First-principles data

unsupported (111) nanosheet comprising 5 cationic layers of m-Hf0.5Zr0.5O2 (P21/c), Hf and Zr ordered on alternating planes, unpassivated
functional: r2SCAN+rVV10
remark: not checked against measurements
mean bond length of O bound to 2 cations (at the surface): 2.00 Å
mean Bader charge of O bound to 2 cations (at the surface): -1.26 e
mean bond length of O bound to 3 cations (at the surface): 2.15 Å
mean Bader charge of O bound to 3 cations (at the surface): -1.33 e
mean bond length of O bound to 4 cations (at the surface): 2.21 Å
mean Bader charge of O bound to 4 cations (at the surface): -1.35 e

free-standing (111) slab of polar orthorhombic (Pca21) ZrO2 with 5 cation layers, polar axis c, with 1 × (O²⁻ added on the positive face and O²⁻ taken off on the negative face) per 46 Å² cell
functional: r2SCAN+rVV10
remark: not checked against measurements
mean bond length of O bound to 2 cations (at the polarization's negative face): 2.00 Å
mean Bader charge of O bound to 2 cations (at the polarization's negative face): -1.30 e
mean bond length of O bound to 3 cations (at the polarization's negative face): 2.20 Å
mean Bader charge of O bound to 3 cations (at the polarization's negative face): -1.35 e
mean bond length of O bound to 4 cations (at the polarization's negative face): 2.21 Å
mean Bader charge of O bound to 4 cations (at the polarization's negative face): -1.36 e

freestanding (001)-oriented film of θ-phase Al2O3 (C2/m, 6 cation layers thick), ε∥ = +2% (biaxial), both faces clean, (hkl) in the 11.8 × 2.9 × 5.6 Å setting
functional: r2SCAN+rVV10
remark: not checked against measurements
mean bond length of O bound to 2 cations (at the surface): 1.67 Å
mean Bader charge of O bound to 2 cations (at the surface): -1.61 e
mean bond length of O bound to 3 cations (at the surface): 1.85 Å
mean Bader charge of O bound to 3 cations (at the surface): -1.67 e

free-standing (101) slab of polar orthorhombic (Pca21) HfO2 with 8 cation layers, polarization axis c, -1.5% applied biaxial strain, adsorbate-free, faces identified by their as-cleaved polarity
functional: r2SCAN+rVV10
remark: not checked against measurements; the film left that phase as it relaxed, and what it became depends on the search
mean bond length of O bound to 2 cations (at the polarization's positive face): 1.98 Å
mean Bader charge of O bound to 2 cations (at the polarization's positive face): -1.23 e
mean bond length of O bound to 3 cations (at the polarization's positive face): 2.10 Å
mean Bader charge of O bound to 3 cations (at the polarization's positive face): -1.30 e

brookite TiO2(001) (Pbca, free-standing slab, 5 cation layers), indices based on a 9.2 × 5.4 × 5.1 Å unit cell, bare surfaces
functional: r2SCAN+rVV10
remark: not checked against measurements
mean bond length of O bound to 2 cations (at the surface): 1.83 Å
mean Bader charge of O bound to 2 cations (at the surface): -1.13 e